Computed values

[r2SCAN with independent particles and G0W0's gap, where absorption reaches 1 per μm] orthorhombic magnesium niobium oxide (Mg6NbO8) [Cmme], gap: G0W0, wavelength: 589, thickness: 500 (remark: by direct transitions alone, 1.85 eV above the indirect gap): optical absorption edge taken at α = 1 μm⁻¹ = 4.09 eV
[r2SCAN+rVV10 with independent particles and HSE06's gap, where absorption reaches 1 per μm] monoclinic barium yttrium indium oxide (Ba6Y17InO32) [Pm] (remark: by direct transitions alone, 0.83 eV above the indirect gap): optical absorption edge taken at α = 1 μm⁻¹ = 3.56 eV
[r2SCAN with independent particles and HSEsol's gap, where absorption reaches 1 per μm] pyrite-type MgTe2 [Pa-3], gap: own, wavelength: 1550, thickness: 500 (remark: 0.55 eV above the gap): optical absorption edge taken at α = 1 μm⁻¹ = 2.34 eV
[r2SCAN+U with independent particles and r2SCAN+U's gap, where absorption reaches 1 per μm] monoclinic CuO [C2/c] (remark: by direct transitions alone, 0.71 eV above the indirect gap): optical absorption edge taken at α = 1 μm⁻¹ = 1.73 eV
[r2SCAN+U with independent particles and r2SCAN+U's gap, where absorption reaches 1 per μm] tetragonal triiron tetraoxide [P4_1], gap: own, wavelength: 700, thickness: 300 (remark: by direct transitions alone, 0.10 eV above the indirect gap): optical absorption edge taken at α = 1 μm⁻¹ = 1.16 eV
[r2SCAN with independent particles and HSE06's gap, where absorption reaches 1 per μm] monoclinic yttrium zirconium platinum antimonide (Y2Zr3Pt6Sb6) [Cm] (remark: by direct transitions alone, 0.48 eV above the indirect gap): optical absorption edge taken at α = 1 μm⁻¹ = 1.52 eV
[r2SCAN with independent particles and HSE06's gap, where absorption reaches 1 per μm] LaZn2NbN4 [I-42m] (remark: by direct transitions alone, 1.06 eV above the indirect gap): optical absorption edge taken at α = 1 μm⁻¹ = 3.55 eV
[r2SCAN+rVV10 with independent particles and HSE06's gap, where absorption reaches 1 per μm] tetragonal Ga2CsSbTe2 [P-4m2]: optical absorption edge taken at α = 1 μm⁻¹ = 1.12 eV